DFT results

r2SCAN predicts that an interstitial hydrogen atom in Rh18Zn10SiB8 (space group P4/mbm) has an E_bind (single H interstitial) of -0.39 eV, an excess volume of the cell with one added H atom over the pristine cell of 2.5 Å3 and a Δμ_tot of the cell upon incorporation of a single H atom of 0.00 Bohr magnetons. r2SCAN predicts that LaCuSb2 (space group P4/nmm) has a rigidity modulus of 30 GPa and an E of 78 GPa. r2SCAN+rVV10 predicts that the YPdGa3 (110) surface (space group Pm-3m) has a γ_surf of 1.26 J m⁻². r2SCANh predicts that Zn8Fe4SbO4(PO4)7 (space group P1) has a ΔH_f of -2.04 eV atom⁻¹. RPBE predicts that the TiNiIr2 (111) surface (space group P4/mmm) (slab: large) has a RPBE adsorption energy of F of -1.045 eV. r2SCAN predicts that the MgGaAlSe4 (110) surface (space group I-4) has a γ_surf of 0.55 J m⁻². HSE06 gives TiNbSbO6 (space group Pna2_1) a calculated energy band gap of 3.17 eV. r2SCAN, against HSE06's band edges predicts that an interstitial copper atom in Zr3O3N2 (space group Cmcm) has a donor ionization energy ΔE_D from the conduction band edge of 0.78 eV, an acceptor level above the VBM of 3.30 eV and an ionization energy of the deepest defect level, measured from the nearer band edge of 0.80 eV. HSE06 gives BaSr2(PO4)2 (space group R3m) a calculated E_g^dir of 7.43 eV, a calculated E_g^SOC of 7.26 eV, a volumetric mass density of 4.70 g cm⁻³ and an energy relative to competing phases of 13 meV/atom. r2SCAN gives the Hf2Al (312) surface (space group I4/mcm) a γ_surf of 2.01 J m⁻². RPBE predicts that Ni2Si3 (space group P63/mmc) (compare: mixture) has a V_0 (RPBE) of 13.44 Å3/atom and an E_form (GGA-RPBE) of -0.358 eV atom⁻¹. r2SCAN predicts that Ba3Fe3N5 (space group P-1) has a bulk modulus B_0 of 76 GPa. r2SCAN+rVV10 predicts that BaSrPrNbO6 (space group P2_1) has a volumetric mass density of 6.00 g cm⁻³ and an energy relative to competing phases of 15 meV/atom. r2SCAN predicts that the Ta2Cr3Si (10-12) surface (space group P6_3/mmc) (no spin) has a γ_surf of 3.52 J m⁻². r2SCAN predicts that ErCoSi2 (space group Cmcm) (remark: 4f levels left out) has a calculated energy band gap of 0.00 eV. G0W0 with the Wannier-Mott model (from r2SCAN) predicts that HgZn2Te3 (space group Cc) (remark: with the binding by the Wannier-Mott model) has a calculated optical gap E_opt from G_0W_0 plus the Bethe-Salpeter equation of 1.55 eV and a lowest G₀W₀-BSE excitation energy at Q = 0 of 1.55 eV. r2SCAN gives TaMnPt6 (space group P4/mmm) a maximum local moment m_max of 4.25 Bohr magnetons, a μ_0M of 0.47 T, an abs(P(E_F)) of 7 % and a ferromagnetic stabilization energy relative to the lowest competing magnetic order of 5 meV per magnetic atom. r2SCAN gives Zr4C3O (space group C2/m) a mean atomic volume of 12.8 Å3/atom. B3LYP predicts that Cd11Ti(CN2)12 (space group C2/m) has a calculated energy band gap of 1.53 eV. r2SCAN+rVV10 gives ordered InTe0.5Se0.5 (space group P-6m2) a volumetric mass density of 5.58 g cm⁻³, an energy relative to competing phases of 19 meV/atom and a cohesive energy per atom of 3.15 eV atom⁻¹. r2SCAN+rVV10 predicts that hexagonal BaTiO3 (space group P6_3/mmc) has a ΔH_f of -3.49 eV atom⁻¹. When BaTiO3 (P4mm) is measured, the formation enthalpy is -1659.8 kJ/mol, or -3.4405 eV/atom (298 K). r2SCAN gives a dilute O impurity in HfTaN2 (space group Pbcm) a N-site substitutional solution enthalpy of O of -3.57 eV, an enthalpy of solution of O substituting for N at the solubility limit of 1.38 eV and an O_N defect relaxation volume ΔV_rel of 0.4 Å3. r2SCAN with spin-orbit coupling predicts that CuAu-type In0.5Ga0.5As has an energy separation between the valence-band maximum and the split-off band in r2SCAN of 0.336 eV, a VBM spin splitting (r2SCAN) of 0.000 meV, a r2SCAN k-linear spin-splitting coefficient at the VBM of 0.06 eV Å, a r2SCAN Rashba fraction of the VBM spin texture of 0.00 % and a CBM spin splitting (r2SCAN) of 0.000 meV. r2SCAN+rVV10 predicts that Bi24OsTe23Se24 (space group Cm) has a volumetric mass density of 7.27 g cm⁻³, an energy relative to competing phases of 107 meV/atom, a cohesive energy per atom of 2.89 eV atom⁻¹ and a density of states at the Fermi level of 0.17 per eV per atom. r2SCAN gives YIn2 (space group I41/amd) a rigidity modulus of 34 GPa and an E of 86 GPa. r2SCAN predicts that the β1-Mg3In (20-25) surface has an E_vac − E_F of 3.81 eV. HSE06 gives Cd2MnTeO6 (space group P21/c) a maximum local moment m_max of 4.21 Bohr magnetons, a μ_0M of 0.00 T and a ferromagnetic stabilization energy relative to the lowest competing magnetic order of -10 meV per magnetic atom. a hydrogen-like model (on r2SCAN's band mass) gives an interstitial phosphorus atom in Bi2O2Te (space group I4/mmm) (remark: a hydrogen-like estimate) an acceptor level above the VBM of 0.00 eV and an ionization energy of the deepest defect level, measured from the nearer band edge of 0.00 eV. r2SCAN predicts that CuRuO4 (space group Cmmm) has a net magnetic moment μ of 0.00 μB per atom. DD-RSH-CAM with spin-orbit coupling gives scheelite-type SrMoO4 (space group I4_1/a) a calculated energy band gap of 6.94 eV. HSE06 gives ordered MgSn0.5Ge0.5N2 (space group Pc) a calculated energy band gap of 3.04 eV. BEEF-vdW, on RPBE's structures gives the (210) surface of orthorhombic TiNiSi (space group Pnma) (slab: large) an OH adsorption energy (BEEF-vdW) of -1.06 eV.